Task: estimate the optB86b-vdW on r²SCAN geometries result for Ga on Mo's site in Mo3Al (Pm-3n) (rich limits set by the pure elements or spontaneous vacancies, ignoring other compounds) (remark: not checked against measurements).
Answer: Ga impurity formation energy in the Mo-rich limit, referenced to bulk Ga 1.32 eV and Ga impurity formation energy in the Al-rich limit, referenced to bulk Ga 1.02 eV